Simulation summary

Within PBEsol+D3(BJ), MgCd₂Hg₃S₆ in Cm (remark: doubtful: it includes the strain energy of another functional's geometry) is found to have an excess enthalpy over a mechanical mixture of R3m CdHgS₂ and R3m MgHgS₂ of 0.593 meV per atom.